Calculated properties

Sr2NH (R-3m) was studied in r2SCAN, where its Sr root mean square displacement (1D RMSD) at 298 K equals 0.092 Å, its N root mean square displacement (1D RMSD) at 298 K equals 0.098 Å and its H root mean square displacement (1D RMSD) at 298 K equals 0.185 Å.
rhombohedral As3Sn4 (#166) was studied in r2SCAN+rVV10, where its Sn root mean square displacement (1D RMSD) at 298 K equals 0.108 Å and its As root mean square displacement (1D RMSD) at 298 K equals 0.098 Å.
Within r2SCAN+U, perovskite rubidium trifluoromanganate is found to have a Rb root mean square displacement (1D RMSD) at 298 K of 0.117 Å, a Mn root mean square displacement (1D RMSD) at 298 K of 0.081 Å and a F root mean square displacement (1D RMSD) at 298 K of 0.125 Å.
CuAu-I ordered In0.5Ga0.5As (#115) was studied in r2SCAN+rVV10, where its In root mean square displacement (1D RMSD) at 298 K equals 0.104 Å, its Ga root mean square displacement (1D RMSD) at 298 K equals 0.101 Å and its As root mean square displacement (1D RMSD) at 298 K equals 0.094 Å.
trigonal Ba2SnTe3 (#164) was studied in r2SCAN+rVV10, where its Ba root mean square displacement (1D RMSD) at 298 K equals 0.114 Å, its Sn root mean square displacement (1D RMSD) at 298 K equals 0.193 Å and its Te root mean square displacement (1D RMSD) at 298 K equals 0.116 Å.
Within r2SCAN, monoclinic B2Li3O6Sc (#14) is found to have a Li root mean square displacement (1D RMSD) at 298 K of 0.120 Å, a Sc root mean square displacement (1D RMSD) at 298 K of 0.070 Å, a B root mean square displacement (1D RMSD) at 298 K of 0.073 Å and an O root mean square displacement (1D RMSD) at 298 K of 0.086 Å.
Within r2SCAN+rVV10, rhombohedral AsHgP (#160) is found to have a Hg root mean square displacement (1D RMSD) at 298 K of 0.261 Å, an As root mean square displacement (1D RMSD) at 298 K of 0.132 Å and a P root mean square displacement (1D RMSD) at 298 K of 0.133 Å.
cubic caesium aluminate (CsAlO2) (#227) was studied in r2SCAN, where its Cs root mean square displacement (1D RMSD) at 298 K equals 0.136 Å, its Al root mean square displacement (1D RMSD) at 298 K equals 0.073 Å and its O root mean square displacement (1D RMSD) at 298 K equals 0.125 Å.
Within r2SCAN, orthorhombic AlGaO4Zn (#74) is found to have a Zn root mean square displacement (1D RMSD) at 298 K of 0.067 Å, a Ga root mean square displacement (1D RMSD) at 298 K of 0.059 Å, an Al root mean square displacement (1D RMSD) at 298 K of 0.060 Å and an O root mean square displacement (1D RMSD) at 298 K of 0.064 Å.
Within r2SCAN, tetragonal CrO6PdSn (#102) is found to have a Pd root mean square displacement (1D RMSD) at 298 K of 0.049 Å, a Cr root mean square displacement (1D RMSD) at 298 K of 0.056 Å, a Sn root mean square displacement (1D RMSD) at 298 K of 0.056 Å and an O root mean square displacement (1D RMSD) at 298 K of 0.074 Å.
Within r2SCAN+U+rVV10, Mn(H2PO4)2·2H2O (P21/c) is found to have a Mn root mean square displacement (1D RMSD) at 298 K of 0.101 Å, a H root mean square displacement (1D RMSD) at 298 K of 0.166 Å, a P root mean square displacement (1D RMSD) at 298 K of 0.101 Å and an O root mean square displacement (1D RMSD) at 298 K of 0.132 Å.
Within r2SCAN, rhombohedral C2InKO6 (#148) is found to have a K root mean square displacement (1D RMSD) at 298 K of 0.125 Å, an In root mean square displacement (1D RMSD) at 298 K of 0.092 Å, a C root mean square displacement (1D RMSD) at 298 K of 0.097 Å and an O root mean square displacement (1D RMSD) at 298 K of 0.120 Å.
Within r2SCAN, YAgO2 (P63/mmc) is found to have an Ag root mean square displacement (1D RMSD) at 298 K of 0.136 Å, an Y root mean square displacement (1D RMSD) at 298 K of 0.083 Å and an O root mean square displacement (1D RMSD) at 298 K of 0.087 Å.
rhombohedral Cl4Cs6O (#167) was studied in r2SCAN+rVV10, where its Cs root mean square displacement (1D RMSD) at 298 K equals 0.167 Å, its O root mean square displacement (1D RMSD) at 298 K equals 0.150 Å and its Cl root mean square displacement (1D RMSD) at 298 K equals 0.186 Å.
NaLaCoWO6 (P21) was studied in r2SCAN+U, where its Na root mean square displacement (1D RMSD) at 298 K equals 0.132 Å, its La root mean square displacement (1D RMSD) at 298 K equals 0.074 Å, its Co root mean square displacement (1D RMSD) at 298 K equals 0.070 Å, its W root mean square displacement (1D RMSD) at 298 K equals 0.060 Å and its O root mean square displacement (1D RMSD) at 298 K equals 0.090 Å.
Within r2SCAN+rVV10, orthorhombic CoCsHoSe3 (#63) is found to have a Cs root mean square displacement (1D RMSD) at 298 K of 0.147 Å, a Ho root mean square displacement (1D RMSD) at 298 K of 0.102 Å, a Co root mean square displacement (1D RMSD) at 298 K of 0.110 Å and a Se root mean square displacement (1D RMSD) at 298 K of 0.106 Å.
Within r2SCAN+rVV10, vacancy-ordered double perovskite rubidium hexachlorozirconate is found to have a Rb root mean square displacement (1D RMSD) at 298 K of 0.181 Å, a Zr root mean square displacement (1D RMSD) at 298 K of 0.132 Å and a Cl root mean square displacement (1D RMSD) at 298 K of 0.179 Å.
hexagonal CsLuS2 (#194) was studied in r2SCAN+rVV10, where its Cs root mean square displacement (1D RMSD) at 298 K equals 0.116 Å, its Lu root mean square displacement (1D RMSD) at 298 K equals 0.084 Å and its S root mean square displacement (1D RMSD) at 298 K equals 0.089 Å.
Within r2SCAN, rhombohedral scandium carbodiimide (Sc2(CN2)3) (#167) is found to have a Sc root mean square displacement (1D RMSD) at 298 K of 0.084 Å, a C root mean square displacement (1D RMSD) at 298 K of 0.094 Å and a N root mean square displacement (1D RMSD) at 298 K of 0.108 Å.
Within r2SCAN+rVV10, monoclinic Cs3Se6Sr2U (#12) is found to have a Cs root mean square displacement (1D RMSD) at 298 K of 0.147 Å, a Sr root mean square displacement (1D RMSD) at 298 K of 0.110 Å, a U root mean square displacement (1D RMSD) at 298 K of 0.089 Å and a Se root mean square displacement (1D RMSD) at 298 K of 0.111 Å.
monoclinic Ca2K3Te6U (#12) was studied in r2SCAN+rVV10, where its K root mean square displacement (1D RMSD) at 298 K equals 0.147 Å, its Ca root mean square displacement (1D RMSD) at 298 K equals 0.122 Å, its U root mean square displacement (1D RMSD) at 298 K equals 0.098 Å and its Te root mean square displacement (1D RMSD) at 298 K equals 0.117 Å.
Within r2SCAN, Ti2Rh (I4/mmm) is found to have a Ti root mean square displacement (1D RMSD) at 298 K of 0.062 Å and a Rh root mean square displacement (1D RMSD) at 298 K of 0.064 Å.
trigonal CaO6RuZr (#163) was studied in r2SCAN, where its Ca root mean square displacement (1D RMSD) at 298 K equals 0.093 Å, its Zr root mean square displacement (1D RMSD) at 298 K equals 0.117 Å, its Ru root mean square displacement (1D RMSD) at 298 K equals 0.084 Å and its O root mean square displacement (1D RMSD) at 298 K equals 0.099 Å.
monoclinic GaLiO8W2 (#13) was studied in r2SCAN, where its Li root mean square displacement (1D RMSD) at 298 K equals 0.133 Å, its Ga root mean square displacement (1D RMSD) at 298 K equals 0.070 Å, its W root mean square displacement (1D RMSD) at 298 K equals 0.062 Å and its O root mean square displacement (1D RMSD) at 298 K equals 0.079 Å.
monoclinic B6GdH24K3 (#14) was studied in r2SCAN, where its K root mean square displacement (1D RMSD) at 298 K equals 0.206 Å, its Gd root mean square displacement (1D RMSD) at 298 K equals 0.137 Å, its B root mean square displacement (1D RMSD) at 298 K equals 0.181 Å and its H root mean square displacement (1D RMSD) at 298 K equals 0.261 Å.
orthorhombic antiperovskite Ca3GeO (#62) was studied in r2SCAN, where its Ca root mean square displacement (1D RMSD) at 298 K equals 0.108 Å, its Ge root mean square displacement (1D RMSD) at 298 K equals 0.095 Å and its O root mean square displacement (1D RMSD) at 298 K equals 0.081 Å.
cubic Ge2Ni7Zn6 (#227) was studied in r2SCAN, where its Ni root mean square displacement (1D RMSD) at 298 K equals 0.087 Å, its Zn root mean square displacement (1D RMSD) at 298 K equals 0.084 Å and its Ge root mean square displacement (1D RMSD) at 298 K equals 0.083 Å.
Mg2ScCr3Se8 (R-3m) was studied in r2SCAN, where its Mg root mean square displacement (1D RMSD) at 298 K equals 0.103 Å, its Sc root mean square displacement (1D RMSD) at 298 K equals 0.105 Å, its Cr root mean square displacement (1D RMSD) at 298 K equals 0.087 Å and its Se root mean square displacement (1D RMSD) at 298 K equals 0.093 Å.
Within r2SCAN+U, MnHfSnO6 (P42nm) is found to have a Mn root mean square displacement (1D RMSD) at 298 K of 0.052 Å, a Hf root mean square displacement (1D RMSD) at 298 K of 0.059 Å, a Sn root mean square displacement (1D RMSD) at 298 K of 0.055 Å and an O root mean square displacement (1D RMSD) at 298 K of 0.072 Å.
AgMg2GaS4 (I-42m) was studied in r2SCAN, where its Ag root mean square displacement (1D RMSD) at 298 K equals 0.157 Å, its Mg root mean square displacement (1D RMSD) at 298 K equals 0.114 Å, its Ga root mean square displacement (1D RMSD) at 298 K equals 0.100 Å and its S root mean square displacement (1D RMSD) at 298 K equals 0.107 Å.
Within r2SCAN, cubic AgMgP (#216) is found to have a Mg root mean square displacement (1D RMSD) at 298 K of 0.105 Å, an Ag root mean square displacement (1D RMSD) at 298 K of 0.131 Å and a P root mean square displacement (1D RMSD) at 298 K of 0.094 Å.
Within r2SCAN+U, Bi2AlCrO6 (R3) is found to have a Bi root mean square displacement (1D RMSD) at 298 K of 0.076 Å, an Al root mean square displacement (1D RMSD) at 298 K of 0.064 Å, a Cr root mean square displacement (1D RMSD) at 298 K of 0.058 Å and an O root mean square displacement (1D RMSD) at 298 K of 0.079 Å.